Computed values

r²SCAN+rVV10 run on isolated N adatom on the bare Si–O–Si-reconstructed α-quartz SiO2(0001) slab (remark: this method missed its lab check on barriers; the search for paths was incomplete; the adatom is metastable, as it's lower once it enters or rearranges the surface) finished: E_d (hopping, easiest direction) = 0.013 eV, hopping diffusion barrier E_hop along the next-easiest direction after the easiest = 0.018 eV